compound  symmetry  system  theory  remark  average transverse strain [%]
InSc2N  R-3m  +1% uniaxial deformation along [0001]  r2SCAN  -  -0.168
Zn2MgO3  P3m1  +2.4% uniaxial deformation along [11-20]  r2SCAN  -  -0.912
Zn4S2SeTe  P3m1  -1% uniaxial deformation along [0001]  r2SCAN  -  0.231
LiLa2FeO6  R-3  -1.5% uniaxial strain along [0001]  HSE06  not the ground state  0.444
AgKC2N2  R-3m  -1% uniaxial deformation along [1-100]  PBEsol  -  0.219
wurtzite CdSe  P63mc  +1.2% uniaxial deformation along [1-100]  HSE06  -  -0.414
double perovskite CoFeLa2O6  R-3  -0.75% uniaxial deformation along [0001]  r2SCAN  -  0.204
ZnCdGe2As4  I-4  -0.8% uniaxial deformation along [001]  HSE06  -  0.265
AlB2-type TiB2  P6/mmm  +2.4% uniaxial strain along [11-20]  r2SCAN  -  -0.301
VS2H  R3m  +2% uniaxial deformation along [1-100]  HSE06+D3  -  -0.443
NiBa3O4  R-3c  +2% uniaxial deformation along [0001]  r2SCAN  -  -0.487
Pd2SmLiP2  P-3m1  -1.2% uniaxial deformation along [1-100]  PBEsol  -  0.435
GeSc4Se7  P-3m1  +2.25% uniaxial deformation along [11-20]  r²SCAN+rVV10  -  -0.535
GaZnHf4N2  P-6m2  +3% uniaxial deformation along [11-20]  r2SCAN  -  -0.758
rhodochrosite (MnCO3)  -  -2% uniaxial deformation along [0001]  r2SCAN  -  0.505
Pd2Si  P-62m  +1.5% uniaxial deformation along [11-20]  r2SCAN  -  -0.664